DFT results

Task: estimate the r2SCAN+rVV10 result for the reaction O-H* + MoCl5 → O-MoCl4* + HCl (first ligand exchange) on monoclinic HfO2(-111) with hydroxyl coverages of 2.3 OH/nm² (terminal) and 2.3 OH/nm² (bridging) (1.31 nm² cell) (remark: not checked against measurements; other bonds change too).
Answer: adsorption energy before reaction (negative if bound) -3.06 eV

Task: estimate the HISS result for a defect pair of a carbon substitutional on oxygen and interstitial potassium in alpha-quartz silica [#154] (net spin 1 μB at charge +2 and 2 μB at charge +1, in a metastable form at charge +1) (remark: it has rearranged away from the named sites; a lower electronic state was found; such values missed their lab check).
Answer: relaxation energy (charge +2, from the geometry of charge +1) 2.46 eV and relaxation energy (charge +1, from the geometry of charge +2) 5.09 eV